DFT results

PBEsol predicts that wurtzite SiC (initial structure: wurtzite) has an energy relative to the R3m phase of 2.38 meV/atom.